| compound | space group | case | measured | method | remark | result |
|---|---|---|---|---|---|---|
| BaCa₄Ge₂N₆(001) surface | C2/m, #12 | - | - | r²SCAN | - | surface energy per unit area 0.98 J/m² |
| Hg2In4Sn3 | I4/mmm | - | - | r²SCAN | - | magnetization M 0.00 μ_B/atom |
| ScW₂C₃ | P6₃/mcm, #193 | - | - | linear response in r2SCAN | - | electron-phonon mass enhancement parameter λ 0.25 |
| ordered K₂MgZr₀.₅Ti₀.₅Si₂ | P4̄2m, #111 | - | - | r²SCAN | - | computed energy band gap 0.54 eV |
| NaBeB₃O₆ | Pna2₁, #33 | - | - | r²SCAN | - | ρ 2.25 g cm⁻³; energy relative to the most stable decomposition products 9 meV per atom; E_coh 6.31 eV atom⁻¹ |
| ordered HgTa₀.₅Nb₀.₅O₃ | P3, #143 | - | - | HSE | - | computed smallest direct gap 3.60 eV; computed fundamental gap including spin–orbit effects 3.23 eV; ρ 6.99 g cm⁻³; energy relative to the most stable decomposition products 24 meV per atom |
| K3GaO3 | P63/m | - | - | HSE | - | maximum phonon frequency ω_max at Γ (HSE06, no NAC) 681 cm-1; maximum IR mode intensity calculated with HSE06 883 km/mol per formula unit; ΣI_IR/V (all modes, HSE06) 14.84 km/mol per Å³; fraction of the total IR intensity in the strongest line (HSE06) 41 %; wavenumber of the most intense infrared band calculated with HSE06 678 cm-1 |
| FeCo₄Ga | C2/m, #12 | - | - | r²SCAN | - | ρ 8.71 g cm⁻³; energy relative to the most stable decomposition products 55 meV per atom; E_coh 4.52 eV atom⁻¹; N(EF) 0.68 per eV per atom |
| LiAg₃In₄Te₈ | P4̄, #81 | temperature: 300 | - | r²SCAN | - | κL along the highest-κ direction at room temperature (r2SCAN, BTE) 1.78 W/m-K; directionally averaged lattice thermal conductivity κl at room temperature for a monoisotopic composition (Peierls–Boltzmann equation, r2SCAN) 1.73 W/m-K; 4ph share of heat-carrying phonon scattering at room temperature in r2SCAN 26 %; phonon MFP at 50% of cumulative κL at room temperature from the Boltzmann transport equation with r2SCAN 128.6 nm; κph,a (300 K, r2SCAN BTE) 1.78 W/m-K; component of the lattice thermal conductivity tensor along b at room temperature (DFT-r2SCAN, BTE) 1.78 W/m-K |
| MoNOF7 | P1 | - | - | r2SCAN+rVV10 | - | bulk modulus B0 22 GPa |
| V₂Mo₂O₁₁ | Pmn2₁, #31 | - | - | r2SCAN+U, of the electrons alone, at long wavelengths | - | birefringence 0.605; refractive index 2.307 |
| PtAsSe | P2₁3, #198 | - | - | r2SCAN+rVV10 | - | cell volume per atom 19.1 Å^3/atom |
| Cu₃GeTa₂NbO₁₁ | C2/c, #15 | - | - | r²SCAN | - | cell volume per atom 11.1 Å^3/atom |
| alpha-MnTe | - | - | optical gap 1.3 eV (NiAs type, bulk, p-d transition) | HSE | - | computed energy band gap 1.35 eV |
| CsDyCdTe3 | Cmcm | (010) surface, another cut | - | r2SCAN+rVV10 | may be polar | surface energy per unit area 0.63 J/m² |
| Ta₃Ru(114) surface | P4/mmm, #123 | - | - | r²SCAN | - | WF 3.87 eV |